A15 Nb₃In by HSE12s -> electronic density of states near the Fermi level (within about 0.4 eV) 1.105 states/eV per atom
La₅Ge₂Te in Fmmm by r2SCAN+SOC -> electronic density of states near the Fermi level (within about 0.4 eV) 1.071 states/eV per atom
Sn3GeSi10 in Cm, Bi substituting for Si (site 9 of 10), 1 in 50 by HSE -> electronic density of states near the Fermi level (within about 0.4 eV) 0.102 states/eV per atom
ZrCu4Al8 in Immm, neutral Al vacancy (14-fold site), 26-atom cell by HSE -> electronic density of states near the Fermi level (within about 0.4 eV) 0.238 states/eV per atom
Ag₃Sn in I4/mmm, Cd incorporated on the Ag sublattice (site 1 of 2), 1 out of 24 by GGA-PBEsol -> electronic density of states near the Fermi level (within about 0.4 eV) 0.306 states/eV per atom
TiTaRuCo₅ in Pmm2 by GGA-PBEsol -> electronic density of states near the Fermi level (within about 0.4 eV) 1.222 states/eV per atom
Hf₄Cr₃C₂N₅ in R3m, Zr incorporated on the Hf sublattice (site 3 of 4), with 8.33% zirconium by r²SCAN -> electronic density of states near the Fermi level (within about 0.4 eV) 0.321 states/eV per atom, electron spin polarization in an energy window around E_F 15.28 %, net spin magnetic moment per cell 19.54 μB, maximum atom-resolved spin moment 2.422 μB
In5GaN4As2 in Cm by GGA-PBEsol (remark: doubtful: it relaxed to a cell whose proportions differ from the given one's by over 8%) -> electronic density of states near the Fermi level (within about 0.4 eV) 0.080 states/eV per atom
ordered Hf₀.₅Ti₀.₅Te₂ in P2/m, Y incorporated on the Hf sublattice, 1 out of 4 by optB88-vdW -> electronic density of states near the Fermi level (within about 0.4 eV) 0.356 states/eV per atom
1T-platinum diselenide, Y incorporated on the Pt sublattice, 1 out of 9 by r2SCAN+D3(BJ) -> electronic density of states near the Fermi level (within about 0.4 eV) 0.230 states/eV per atom
L12 TiRh₃, Ag incorporated on the Rh sublattice, 1 out of 24 by HSE -> electronic density of states near the Fermi level (within about 0.4 eV) 0.541 states/eV per atom
Ra₂ScPtO₆ in Fm3̄m, N incorporated on the O sublattice, 1 out of 24 by r2SCAN+rVV10 -> electronic density of states near the Fermi level (within about 0.4 eV) 0.525 states/eV per atom